formula	space group	case	functional	remark	electron affinity [eV]
Sb2SSeTe	R3m	atomically thin sheet, 2 layers	HSE06 hybrid DFT	doubtful	5.64